Calculated properties

According to HSE06, CrNi₃S₄ [P4̄3m] (remark: doubtful) has a total magnetic moment per atom of 0.2 μB/atom. According to PBEsol, Zr-site vanadium in Na₂ZrTeO₆ [R3̄] (1 in 4) has a reflectivity at 589 nm of 17.25 %, an optical constant n at 589 nm of 2.407, an extinction coefficient κ (λ = 589 nm) of 0.166, an optical constant n at 193 nm of 1.691 and an extinction coefficient κ (λ = 193 nm) of 0.884.